Calculated properties

With rev-vdW-DF2, we obtain for O adatom overlayer on Ru(101̄5) (1.35 nm² cell) an E_form per adsorbate (mean, 14.8 nm⁻², O₂(g) reference) of -2.22 eV and an E_form per adsorbate (mean, 17.7 nm⁻², O₂(g) reference) of -2.03 eV.
Calculations on surface-bound OH on the (211) facet of rhodium (1.07 nm² cell) with RPBE//rev-vdW-DF2 (remark: the surface itself rearranges; at best metastable in rev-vdW-DF2) yield a mean energy of formation per adsorbate from H₂O(g) and H₂(g) at 17.8 per nm² of 0.70 eV.
Calculations on an adlayer of acac on Si-terminated CoSi2(111) (1.49 nm² cell, acac: acetylacetonate) with RPBE//rev-vdW-DF2 (remark: not checked against measurements) yield an average formation energy per adsorbate at a coverage of 0.7 nm⁻², relative to gas-phase CH₄, H₂O and H₂ of 6.18 eV, an average formation energy per adsorbate at a coverage of 1.3 nm⁻², relative to gas-phase CH₄, H₂O and H₂ of 6.23 eV, an average formation energy per adsorbate at a coverage of 2.0 nm⁻², relative to gas-phase CH₄, H₂O and H₂ of 6.34 eV, an average formation energy per adsorbate at a coverage of 2.7 nm⁻², relative to gas-phase CH₄, H₂O and H₂ of 6.42 eV and an average formation energy per adsorbate at a coverage of 3.4 nm⁻², relative to gas-phase CH₄, H₂O and H₂ of 6.78 eV.
Calculations on an adlayer of NiCp on Ni-terminated δ-Ni2Si(100) (axes b < a < c) (1.05 nm² cell) with r²SCAN+rVV10//rev-vdW-DF2 (remark: not checked against measurements) yield an average formation energy per adsorbed species at 1.0 per square nanometre, referred to solid nickel and the gases CH₄ and H₂ of 4.84 eV, an average formation energy per adsorbed species at 1.9 per square nanometre, referred to solid nickel and the gases CH₄ and H₂ of 4.86 eV and an average formation energy per adsorbed species at 3.8 per square nanometre, referred to solid nickel and the gases CH₄ and H₂ of 5.56 eV.
Calculations on surface-bound (CH₃)₃CN on the (111) facet of molybdenum (1.2 nm² cell) with rev-vdW-DF2 (remark: not checked against measurements; a forced packing, past saturation) yield an average formation energy per adsorbate at a coverage of 5.0 nm⁻², relative to gas-phase CH₄, NH₃ and H₂ of 2.78 eV.
Calculations on an adlayer of CH3O on Co(0001) (0.85 nm² cell) with optB88-vdW//rev-vdW-DF2 (remark: not checked against measurements) yield an average formation energy per adsorbate at a coverage of 8.2 nm⁻², relative to gas-phase CH₄, H₂O and H₂ of 0.51 eV, an average formation energy per adsorbate at a coverage of 9.4 nm⁻², relative to gas-phase CH₄, H₂O and H₂ of 0.65 eV and an average formation energy per adsorbate at a coverage of 10.6 nm⁻², relative to gas-phase CH₄, H₂O and H₂ of 0.85 eV.
Calculations on the NH adlayer on the N-terminated ε-TaN(101̄1) surface (1.12 nm² cell) with rev-vdW-DF2 (remark: not checked against measurements) yield a mean energy of formation per adsorbate from NH₃(g) and H₂(g) at 0.9 per nm² of -1.63 eV, a mean energy of formation per adsorbate from NH₃(g) and H₂(g) at 3.6 per nm² of -1.57 eV, a mean energy of formation per adsorbate from NH₃(g) and H₂(g) at 4.5 per nm² of -1.31 eV, a mean energy of formation per adsorbate from NH₃(g) and H₂(g) at 7.1 per nm² of -0.82 eV and a mean energy of formation per adsorbate from NH₃(g) and H₂(g) at 8.0 per nm² of -0.58 eV.
With optB88-vdW//rev-vdW-DF2, we obtain for an adlayer of OH on Si-terminated NbSi2(10-12) (1.53 nm² cell) (remark: not checked against measurements; lies above a mixture of thinner and denser layers in rev-vdW-DF2) a mean energy of formation per adsorbate from H₂O(g) and H₂(g) at 5.9 per nm² of -1.15 eV.
With optB88-vdW//rev-vdW-DF2, we obtain for an adlayer of CN on Si-terminated MnP-type RhSi(011) (axes b < a < c) (1.58 nm² cell) (remark: not checked against measurements; the surface itself rearranges) an average formation energy per adsorbate at a coverage of 7.6 nm⁻², relative to gas-phase CH₄, NH₃ and H₂ of 2.55 eV and an average formation energy per adsorbate at a coverage of 10.7 nm⁻², relative to gas-phase CH₄, NH₃ and H₂ of 2.79 eV.
Calculations on an adsorbed layer of oxygen atoms on ScSi(010) (Sc/Si-terminated, unit cell with c < a < b) (1.16 nm² cell) with optB88-vdW//rev-vdW-DF2 (remark: not checked against measurements; the surface itself rearranges; the program warned about an electronic state; may be far too high, as forms that rebuild the surface were set aside) yield an E_form per adsorbate (mean, 15.5 nm⁻², O₂(g) reference) of -4.37 eV.
With r²SCAN+rVV10//rev-vdW-DF2, we obtain for an adlayer of Cp on Ni/Si-terminated NiSi(010) (axes b < a < c) (1.73 nm² cell) (remark: not checked against measurements) a mean energy of formation per adsorbate from CH₄(g) and H₂(g) at 4.0 per nm² of 5.72 eV.
Calculations on an adlayer of NH2 on Si-terminated hexagonal MoSi2(10-11) (1.07 nm² cell) with RPBE//rev-vdW-DF2 (remark: not checked against measurements; the surface itself rearranges) yield a mean energy of formation per adsorbate from NH₃(g) and H₂(g) at 7.5 per nm² of -0.33 eV, a mean energy of formation per adsorbate from NH₃(g) and H₂(g) at 9.4 per nm² of -0.24 eV, a mean energy of formation per adsorbate from NH₃(g) and H₂(g) at 11.2 per nm² of -0.18 eV, a mean energy of formation per adsorbate from NH₃(g) and H₂(g) at 12.2 per nm² of -0.12 eV and a mean energy of formation per adsorbate from NH₃(g) and H₂(g) at 13.1 per nm² of 0.02 eV.
Calculations on an adlayer of CHC on Si-terminated C54-TiSi2(111) (1.36 nm² cell) with optB88-vdW//rev-vdW-DF2 (remark: not checked against measurements; the surface itself rearranges) yield a mean energy of formation per adsorbate from CH₄(g) and H₂(g) at 4.4 per nm² of 2.89 eV, a mean energy of formation per adsorbate from CH₄(g) and H₂(g) at 5.9 per nm² of 2.88 eV, a mean energy of formation per adsorbate from CH₄(g) and H₂(g) at 7.3 per nm² of 2.98 eV, a mean energy of formation per adsorbate from CH₄(g) and H₂(g) at 8.8 per nm² of 3.09 eV and a mean energy of formation per adsorbate from CH₄(g) and H₂(g) at 11.7 per nm² of 3.25 eV.
Calculations on surface-bound HCOO on the (211) facet of iridium (1.09 nm² cell) with optB88-vdW//rev-vdW-DF2 yield an average formation energy per adsorbate at a coverage of 0.9 nm⁻², relative to gas-phase H₂O, CH₄ and H₂ of 0.32 eV, an average formation energy per adsorbate at a coverage of 2.7 nm⁻², relative to gas-phase H₂O, CH₄ and H₂ of 0.32 eV, an average formation energy per adsorbate at a coverage of 3.7 nm⁻², relative to gas-phase H₂O, CH₄ and H₂ of 0.49 eV, an average formation energy per adsorbate at a coverage of 4.6 nm⁻², relative to gas-phase H₂O, CH₄ and H₂ of 0.58 eV, an average formation energy per adsorbate at a coverage of 5.5 nm⁻², relative to gas-phase H₂O, CH₄ and H₂ of 0.63 eV and an average formation energy per adsorbate at a coverage of 7.3 nm⁻², relative to gas-phase H₂O, CH₄ and H₂ of 1.02 eV.
Calculations on an adlayer of atomic Mo on Mo/N-terminated β-Mo2N(001) (1.08 nm² cell) with rev-vdW-DF2 (remark: not checked against measurements; at best metastable in rev-vdW-DF2; lies above a mixture of thinner and denser layers in rev-vdW-DF2) yield an adsorbate formation energy averaged over the layer, 11.1 nm⁻², taking Mo(s) as the zero of energy for Mo of 0.87 eV.
With r²SCAN+rVV10//rev-vdW-DF2, we obtain for a layer of adsorbed OH on Si-terminated HfSi(210) (lattice parameters b < c < a) (1.07 nm² cell) (remark: not checked against measurements) a mean energy of formation per adsorbate from H₂O(g) and H₂(g) at 0.9 per nm² of -1.31 eV, a mean energy of formation per adsorbate from H₂O(g) and H₂(g) at 3.7 per nm² of -1.28 eV, a mean energy of formation per adsorbate from H₂O(g) and H₂(g) at 7.5 per nm² of -1.16 eV and a mean energy of formation per adsorbate from H₂O(g) and H₂(g) at 9.4 per nm² of -1.08 eV.
Calculations on an adsorbed layer of N(CH₃)₂ on Al-terminated Al₃Ti(110) (1.4 nm² cell) with rev-vdW-DF2 (remark: not checked against measurements; the surface itself rearranges; may be far too high, as forms that rebuild the surface were set aside) yield an average formation energy per adsorbate at a coverage of 7.1 nm⁻², relative to gas-phase CH₄, NH₃ and H₂ of 2.03 eV.
With optB88-vdW//rev-vdW-DF2, we obtain for an adlayer of NH2 on Si-terminated Mo3Si(110) (1.35 nm² cell) (remark: not checked against measurements; the surface itself rearranges; at best metastable in rev-vdW-DF2) a mean energy of formation per adsorbate from NH₃(g) and H₂(g) at 15.5 per nm² of -0.09 eV.
With r²SCAN+rVV10//rev-vdW-DF2, we obtain for CH* on Ru/Si-terminated RuSi(110) (CsCl-type) (0.97 nm² cell) (remark: not checked against measurements) a mean energy of formation per adsorbate from CH₄(g) and H₂(g) at 12.3 per nm² of 1.87 eV.
With optB88-vdW//rev-vdW-DF2, we obtain for an adsorbed layer of OH on Si-terminated NiSi₂(111) (1.15 nm² cell) (remark: not checked against measurements; the surface itself rearranges) a mean energy of formation per adsorbate from H₂O(g) and H₂(g) at 9.5 per nm² of -1.12 eV and a mean energy of formation per adsorbate from H₂O(g) and H₂(g) at 11.3 per nm² of -1.10 eV.
Calculations on C₂H₅ overlayer on CoAl(110) with both Al and Co exposed (0.91 nm² cell) with r²SCAN+rVV10//rev-vdW-DF2 (remark: not checked against measurements; the slab's lower magnetic state isn't used) yield a mean energy of formation per adsorbate from CH₄(g) and H₂(g) at 7.7 per nm² of 1.51 eV and a mean energy of formation per adsorbate from CH₄(g) and H₂(g) at 8.8 per nm² of 1.80 eV.
With optB88-vdW//rev-vdW-DF2, we obtain for an adlayer of dmap on Al/Ni-terminated NiAl(110) (0.94 nm² cell, dmap: 1-dimethylamino-2-propoxide) (remark: not checked against measurements) a ⟨ΔEf⟩ per adsorbate at 1.1 nm⁻² vs. CH₄(g), H₂O(g), NH₃(g), H₂(g) of 2.74 eV, a ⟨ΔEf⟩ per adsorbate at 2.1 nm⁻² vs. CH₄(g), H₂O(g), NH₃(g), H₂(g) of 3.03 eV, a ⟨ΔEf⟩ per adsorbate at 3.2 nm⁻² vs. CH₄(g), H₂O(g), NH₃(g), H₂(g) of 3.19 eV and a ⟨ΔEf⟩ per adsorbate at 4.3 nm⁻² vs. CH₄(g), H₂O(g), NH₃(g), H₂(g) of 3.31 eV.
Calculations on an adlayer of CHC on Si-terminated PtSi(011) (axes b < a < c) (1.58 nm² cell) with rev-vdW-DF2 (remark: not checked against measurements; the surface itself rearranges; at best metastable in rev-vdW-DF2; a forced packing, past saturation) yield a mean energy of formation per adsorbate from CH₄(g) and H₂(g) at 11.4 per nm² of 4.42 eV.
With r²SCAN+rVV10//rev-vdW-DF2, we obtain for an adlayer of CN on Co/Si-terminated CoSi(100) (1.17 nm² cell) (remark: not checked against measurements; at best metastable in rev-vdW-DF2; a forced packing, past saturation; the slab's lower magnetic state isn't used) an average formation energy per adsorbate at a coverage of 13.7 nm⁻², relative to gas-phase CH₄, NH₃ and H₂ of 3.78 eV.